formula & space group & case & method & remark & result \\
\hline
perovskite YGaO3 & Pnma & O migration by the vacancy mechanism, charge: -2, path: the easiest that leads in all three directions & r²SCAN on a learned potential's paths & - & migration barrier in all three directions 0.64 eV \\
gamma-Ca2SiO4 & Pnma & Al on Si's site & r²SCAN with HSE06 band edges & further charges may be stable & emission width at 300 K (electron capture at charge 0) 0.73 eV \\